Computed values

cuprite Cu2O, substitutional Zn on the Cu site, in its lowest form at each charge by HSEsol (remark: not checked against measurements) -> transition level above valence band (0/-1) 2.01 eV, pressure coefficient of the transition level's height above the valence band (0/-1) -1 meV/GPa, pressure coefficient of the transition level's depth below the conduction band (0/-1) 24 meV/GPa
Si–N hydrolysis of SiH2(NH2)-NHSiH3 (H-rich nitride/polysilazane cluster model) in pure water, 3 further explicit waters, in pure water, associative path by r²SCAN-D4/SMD//B3LYP-D4 (remark: this method missed its lab check) -> Gibbs energy of the product complex relative to the separated reactants (25 °C) -41.7 kJ/mol
ScRh3 (space group Pm-3m) by GGA-PBEsol -> lattice constant a 3.8716 Å [measured: a = 3.898 Å (ordered Cu3Au type)]
gas-phase reaction SnMe(NMe2)3 + H2O → Sn(NMe2)3(OH) + CH4 by transition-state theory on r²SCAN-D4//PBE0-D3(BJ) (remark: not checked against measurements; the barrier from the reactants' complex may be much higher) -> log10 of the rate per molecule in s⁻¹ under 100 Pa of the co-reactant (200 °C) -10.1, log10 of the rate per molecule in s⁻¹ under 100 Pa of the co-reactant (300 °C) -7.9, log10 of the rate per molecule in s⁻¹ under 100 Pa of the co-reactant (400 °C) -6.4
reaction Mo((CH3)3CN)(N(CH3)2)* → Mo(N(CH3)2)* + (CH3)3CN* on Si-terminated hexagonal MoSi2(10-11) by RPBE//rev-vdW-DF2 (remark: the saddle has no imaginary mode on a rigid slab; the top lies below the separated reactants or products) -> activation barrier from the adsorbed reactant -0.35 eV
fluorine substituting for oxygen in amorphous indium gallium zinc oxide (In:Ga:Zn = 1:4:1) by HISS (remark: a learned potential made the glass; not checked against measurements; some of its traps are shallow in r2SCAN, and may ionise in a larger cell) -> standard deviation over sites of the transition level (+1/-1) 0.24 eV
NiSi (space group Pnma), (100) surface plane, MnP-type structure, axes b < a < c, 15.3 Å slab, relaxed in the 1×1 cell, cut between atomic planes 0.87 Å apart, with Ni outermost on one side and Si on the other, on the side cut with Ni outermost, for the outermost Si atom by r²SCAN (remark: r2SCAN probably overstates the clean faces' magnetism) -> outward displacement from the bulk site 0.79 Å, lateral displacement from the bulk site 1.98 Å, Bader charge 0.46 e, shortest Si-Ni distance 2.22 Å
Heusler ScCu2In (space group Fm-3m) by HSE (remark: not checked against measurements) -> product ρλ of resistivity and mean free path (constant mean free path) 14.9 ×10⁻¹⁶ Ω m²